Computed values

r2SCAN meta-GGA run on H6 O6 Si1 Zn1 (#146) finished: calculated density = 3.29 g/cm3, formation energy with respect to competing phases = 58 meV atom⁻¹, cohesive energy of the solid = 4.16 eV per atom
r2SCAN meta-GGA run on O4 Pt1 Rh2 (#10) finished: calculated density = 9.77 g/cm3, formation energy with respect to competing phases = 124 meV atom⁻¹, cohesive energy of the solid = 4.68 eV per atom, DOS(EF) = 0.37 per eV per atom
r2SCAN meta-GGA run on Cr1 P1 Sc1 (#62), non-spin-polarized finished: calculated density = 4.90 g/cm3, cohesive energy of the solid = 4.53 eV per atom, DOS(EF) = 0.519 per eV per atom
r2SCAN meta-GGA run on Lu1 Mn1 Rh2 (#225) finished: calculated density = 11.13 g/cm3, formation energy with respect to competing phases = -4 meV atom⁻¹, cohesive energy of the solid = 5.34 eV per atom, DOS(EF) = 0.50 per eV per atom